compound & system & theory & VBM depth below vacuum [eV] \\
\hline
SnSe (tin selenide) & freestanding sheet, with the lattice vectors of GeSe & r2SCAN+rVV10 & 4.29 \\